Calculated properties

We ran LDA on r2SCAN+rVV10 geometries on a shorted capacitor of wurtzite AlN (0001) between Mo(110) electrodes (6 cation planes thick, bcc Mo strained to fit the film, abrupt single-domain model) (remark: not checked against measurements; the film is so thin that its interfaces distort its middle) and found that its out-of-plane electric field in the film (negative when opposite to the polarization) is 4.8 MV/cm.
When the band of the wag of CH2 bonded to C and Si (one mode per cell) at the reacting site after the step O-H* + Si(nPr)Cl3 → O-Si(nPr)Cl2* + HCl on α-cristobalite SiO2(101) with 4.9 single silanols per nm² (1.6 nm² cell) is calculated with r2SCAN+rVV10 (remark: not checked against measurements; the product may have lower forms), the surface-normal component of the infrared intensity per cell is 3.7 km/mol.
We ran r2SCAN-D4//ωB97X-D3(BJ) on the gas-phase reaction Al(CH3CH(CH3)O)(CH3)2 + SiH3OH → Al(OSiH3)(CH3)2 + CH3CH(CH3)OH (second reactant: a molecular model of a lone silanol, in its smallest model; surface modeled: silica) (remark: not checked against measurements) and found that its enthalpy change of the reaction at 298 K is -24.3 kJ/mol.
When the gas-phase dissociative ionization e⁻ + Ti(vinyl)(OMe)3 → Ti(OMe)3 + C2H3⁺ + 2 e⁻ is calculated with ωB97M-V//ωB97X-D3(BJ) (remark: not checked against measurements), the thermodynamic energy threshold E_thr at 0 K is 11.12 eV.